Simulation summary

When Sn5InLi in I-4m2, No. 119 is calculated with DFT (r2SCAN), the atomic volume is 31 Å³/atom. When PuNaF4 in P-6, No. 174 is calculated with DFT (r2SCAN), the heat of formation is -3.8 eV per atom. When Pt2LaSi in Cmcm, No. 63 (compare: mixture) is calculated with RPBE, the GGA-RPBE atomic volume is 20.68 Å³/atom and the RPBE enthalpy of formation ΔHf at 0 K is -1.140 eV per atom. When WVZr in Amm2, No. 38 is calculated with DFT (PBE), the calculated density is 10.23 g/cm3, the formation energy with respect to competing phases is 14 meV atom⁻¹, the cohesive energy is 6.73 eV per atom and the density of states at the Fermi level is 1.27 per eV per atom. We ran DFT (r2SCAN) on FeCa2LiN2 in I-42m, No. 121 and found that its heat of formation is -0.7 eV per atom. We ran r2SCAN+rVV10 on Au2HgSeS in Cm, No. 8 and found that its atomic volume is 24 Å³/atom. When Cs2KCl in R-3m is calculated with DFT (PBE), the magnetic moment per atom is 0.0 μB per atom. We ran DFT (r2SCAN) on NaGeIrO4 in P4122, No. 91 and found that its computed band gap is 2.6 eV.